[r2SCAN+rVV10//rev-vdW-DF2] reaction COH* → OH* + C* on Si-terminated hexagonal MoSi2(10-11) (remark: the same calculation in rev-vdW-DF2 missed its lab check): activation barrier from the adsorbed reactant = 0.68 eV
[LAK on r2SCAN geometries] amorphous In-Ga-O with In:Ga = 1:2, Ga atom (bonded to 4 O at 1.81 to 1.88 Å) (the higher in coupling of 2 such), undefected host, quenched structure no. 1 (remark: such values missed their lab check; a learned potential made the glass): quadrupole coupling C_Q of ⁷¹Ga = -11.4 MHz
[ωB97M-V/SMD//B3LYP-D4] aqueous cleavage of the Si-H bond of Si-H on the dimer of a nine-atom cage cut from Si(100) and capped with H (a cluster model of silicon) by OH⁻, associative attack at 1 molar etchant, with 3 more water molecules included explicitly (remark: this method missed its lab check; the change with temperature is unreliable): Gibbs energy barrier at 80 °C (largest rise from the reactants or any minimum reached first) = 82.9 kJ/mol, log10 of the Eyring rate per bond in s⁻¹ (80 °C, 1 mol/L of etchant) = 0.6
[r2SCAN+rVV10] (2×1) Si(100) with H on every dimer atom, one each, after 5.1 nm⁻² of the H is displaced by F, reaction H(surface) + 1/2 F2(g) → F(surface) + 1/2 H2(g), in-plane supercell area: 1.18 nm2 (remark: this method missed its lab check on metals): mean reaction energy (from zero up to this coverage) = -3.81 eV
[ωB97X-D3(BJ)] homogeneous gas reaction in which MoF6 and SiH2Cl2 swap ligands to yield MoHF5 and SiHCl2F: Mo-F distance (reacting bond in the first reactant) = 1.82 Å, Mo-F Mayer bond order (reacting bond in the first reactant) = 0.97, Hirshfeld charge on the Mo in the first reactant = 1.15 e, Si-H distance (reacting bond in the second reactant) = 1.47 Å, Si-H Mayer bond order (reacting bond in the second reactant) = 0.94, Hirshfeld charge on the Si in the second reactant = 0.35 e
[rev-vdW-DF2//r2SCAN+rVV10] bare C54-phase TiSi2(001), inhibitor layer of bis(dimethylamino)dimethylsilane (bound by SiMe2(NMe2)2 → SiC4H12N* + C2H6N*), 1.57 nm² periodic slab model (remark: r2SCAN+rVV10 missed its lab check on layers' densities and losses; the slab has a lower form): reaction energy per added molecule (from 0 to 0.6 per nm²) = -2.14 eV, reaction energy per added molecule (from 0.6 to 1.3 per nm²) = -2.03 eV, reaction energy per added molecule (from 1.3 to 1.9 per nm²) = 0.77 eV
[PBEsol ΔSCF on r2SCAN+rVV10 geometries] uncovered (110) face of molybdenum, O atom (bonded to C and Si, and to 2 Mo of the surface) of intact adsorbed Si(OEt)4, adsorbed at an areal density of 0.89/nm² (remark: its lab check passed, but had no case like this; partly dissociated, with a bond stretched by over 18%): core-level O 1s binding energy (from the Fermi level, calibrated to one measured line) = 532.15 eV
[PBE0-D3(BJ)//ωB97X-D3(BJ)] vapor-phase oxidative addition (OA) step Ru(CO)4 + H2 → RuH2(CO)4 (remark: the same calculation in ωB97M-V missed its lab check on transition metals' reaction enthalpies): reaction enthalpy at 298 K = -107.0 kJ/mol
[DFT-PBEsol] Pca2₁ ZrO2 with 12.5% Al on cation sites and 6.25% F on anion sites, stress-free, one Zr28Al4O60F4 SQS, homogeneous ferroelectric reversal along the tetragonal-mediated path (remark: not checked against measurements; the polar phase is strongly distorted; a more distorted form of the stress-free polar phase is lower): switching barrier = 34.6 meV per formula unit, energy of the reversed state relative to the start, with the dopants left in place = 27.7 meV per formula unit, spontaneous polarization (half the charge switched along c) = 29.6 μC/cm²
[DFT-r2SCAN] amorphous Ga-Zn-O with Ga:Zn = 1:5, Zn atom (bonded to 4 O; 3.97 Å from the defect) at an O vacancy holding one H (charge +1; as H on metal; the missing O was bonded to 4 Zn; nearest metals Zn at 1.7 Å, Zn at 2.1 Å, Zn at 2.7 Å, Zn at 2.7 Å and Ga at 3.2 Å) (remark: such values missed their lab check; a learned potential made the glass): quadrupole coupling C_Q of ⁶⁷Zn = -27.9 MHz, field-gradient asymmetry η = 0.59
[HSE06 at r2SCAN's lattice] InGaZnO4 (P2/m), vacancy of O next to interstitial H, Ga and Zn ordered in rows, charge +1, Cs symmetry: bond length H-Ga (at the defect, 84-site cell, one k-point) = 1.793 Å
[rev-vdW-DF2] uncovered (0001) face of ruthenium, band of the skeletal bend at N bonded to two C, Hf and Ru (mixed with the rock of CH3 bonded to N; the higher in wavenumber of 2 such; 2 modes per cell) at the reacting site after the step Hf(NMe2)4 → Hf(NMe2)3* + NMe2*, slab model with a cell area of 1.0 nm² (remark: not checked against measurements; the product may have lower forms): infrared intensity (per cell, field normal to the surface) = 1.2 km/mol
[ωB97M-V//ωB97X-D3(BJ)] gaseous SeCl(NMe2), name: chloro(dimethylamido)selenium: Se 4p share of the orbital emptied by vertical ionization = 78 %, Cl 3p share of the orbital emptied by vertical ionization = 18 %, root-mean-square radius of the orbital emptied by vertical ionization = 1.7 Å
[r2SCAN+rVV10] antipolar Pbca phase of Hf0.5Zr0.5O2 with Y substituted on 6.25% of the cation sites and 1.56% of the O sites vacant for charge compensation, lattice-matched to the polar phase's (001) plane under +1% biaxial strain, own minimum-energy orientation, cation disorder from a single Hf15Zr15Y2O63 SQS (remark: not checked against measurements): energy relative to the polar Pca21 film = -16.1 meV per formula unit
[PBEsol on HSE06 geometries] monoclinic gallium oxide, vacant Ga site (Va_Ga), charge +1, spin 1, on the Ga site with 4 O at a mean 1.84 Å, about C1 symmetry, nucleus: O with 1 O at 1.31 Å and 1 Ga at 2.17 Å, 6.56 Å from the atom with the most spin (remark: a lower, rearranged state exists; the state is in doubt): isotropic ¹⁷O hyperfine coupling a = -11.8 MHz, axial ¹⁷O hyperfine coupling b (A∥ = a + 2b) = -44.0 MHz, quadrupole coupling eQVzz/h of ¹⁷O = 14.3 MHz, net spin on the atom (in its Voronoi cell) = 0.528 electrons
[CCSD(T)//ωB97X-D3(BJ)] gaseous RhClBr2, name: dibromochlororhodium (remark: not checked against measurements; a ground state's spin is unsure): vertical ionization energy = 9.56 eV, adiabatic electron affinity = 4.07 eV
[DFT-r2SCAN] amorphous indium gallium zinc oxide with an atomic ratio of In:Ga:Zn = 4:1:1, In atom (bonded to 6 O at 2.04 to 2.33 Å), undefected host, quenched structure no. 2 (remark: such values missed their lab check, which had only other elements; a learned potential made the glass; the sign means little, as η is near 1): quadrupole coupling C_Q of ¹¹⁵In = -143 MHz, field-gradient asymmetry η = 0.92
[DFT-r2SCAN] wurtzite aluminum nitride, N-on-Al antisite (N_Al), net magnetization 0 μB (q = +2), 1 μB (q = +1) (remark: the carrier changes its orbital on the way; such barriers missed their lab check, and real ones can be far lower): classical capture barrier from the configuration-coordinate curves (hole capture at charge +1) = 0.01 eV
[DFT-r2SCAN] amorphous In-Ga-Zn oxide (In:Ga:Zn = 4:2:3), Ga atom (bonded to 4 O and 1 H; to 4 O without the defect; 1.97 Å from the defect) at interstitial H (charge -1; as H on metal; nearest metals In at 1.9 Å, Ga at 2.0 Å, Ga at 2.1 Å, Ga at 2.8 Å and Zn at 3.4 Å) (remark: such values missed their lab check; a learned potential made the glass; usually not the lowest form at this charge): quadrupole coupling C_Q of ⁷¹Ga = -17.2 MHz, field-gradient asymmetry η = 0.75
[transition-state theory on ωB97M-V//r2SCAN+rVV10] hydroxylated bixbyite In2O3(111) surface with a bridging OH density of 3.4 nm⁻², reaction O-InMe2* + H2O → O-InMe(OH)* + CH4 (co-reactant's ligand exchange; following O-H* + InMe3 → O-InMe2* + CH4; the grafted In is bonded to one O and one OH of the surface), 1.78 nm² simulation cell (remark: r2SCAN+rVV10 missed its lab check on barriers; a higher saddle may lie on the way; the barrier may be largely the molecule's release from another site): log10 of the rate constant of crossing the barrier in s⁻¹ (from the adsorbed state, 400 °C) = 1.8
[r2SCAN+rVV10] low-cristobalite SiO2(101) (single-silanol coverage: 4.9 nm⁻²), gain peak (mostly the O-H stretch of weakly hydrogen-bonded OH bonded to Si; the lower in wavenumber of 2 such) in the infrared difference spectrum (after less before, reacting groups only, field normal to the surface, 20 cm-1 line width) of the step O-H* + Si(nPr)Cl3 → O-Si(nPr)Cl2* + HCl, slab model with a cell area of 1.6 nm² (remark: not checked against measurements; the product may have lower forms): infrared intensity gained (per cell, as that of one line of the same height) = 84 km/mol
[DFT-r2SCAN] AlIr (Pm-3m), hydrogen trapped by the aluminum vacancy, H at a site neighboring 2 Ir (remark: the real crystal is probably full of vacancies, unlike this ideal one): Bader charge of H = -0.07 e, Bader volume of H = 3.6 Å³
[transition-state theory with Eckart tunneling on CCSD(T)//ωB97X-D3(BJ)] gas-phase silyl group transfer between IrCl3 and Si2H6 producing Ir(SiH3)Cl2 and SiH3Cl (remark: not checked against measurements; overstated, as the saddle lies below the reactants; strong spin-orbit coupling is left out; its basis overbinds saddles with such heavy atoms, so the barrier is probably too low): log10 of the rate constant in cm³ molecule⁻¹ s⁻¹ (100 °C, high-pressure limit) = -9.7, log10 of the rate constant in cm³ molecule⁻¹ s⁻¹ (200 °C, high-pressure limit) = -10.4, log10 of the rate constant in cm³ molecule⁻¹ s⁻¹ (300 °C, high-pressure limit) = -11.1, log10 of the rate constant in cm³ molecule⁻¹ s⁻¹ (400 °C, high-pressure limit) = -11.6
[transition-state theory on rev-vdW-DF2//r2SCAN+rVV10] β-Si3N4(0001) (OH: 6.0 nm⁻², NH: 6.0 nm⁻²), etch step (*N)2(*NH)Si(OH) + HCl(g) → (*N)(*NH)SiCl(OH) + *NH (HCl breaking the Si-N back bond (to *N)), lateral cell size: 1.50 nm² (remark: r2SCAN+rVV10 missed its lab check on barriers; the surface is metastable, as it has a lower form): log10 of the rate of crossing the barrier in s⁻¹ (from the gas at 1 Torr, per free site, 25 °C) = -41.1, log10 of the rate of crossing the barrier in s⁻¹ (from the gas at 1 Torr, per free site, 250 °C) = -22.5, log10 of the rate of crossing the barrier in s⁻¹ (from the gas at 1 Torr, per free site, 600 °C) = -12.5, log10 of the rate constant of crossing the barrier in s⁻¹ (from the adsorbed state, 25 °C) = -36.4, log10 of the rate constant of crossing the barrier in s⁻¹ (from the adsorbed state, 250 °C) = -15.6, log10 of the rate constant of crossing the barrier in s⁻¹ (from the adsorbed state, 600 °C) = -4.5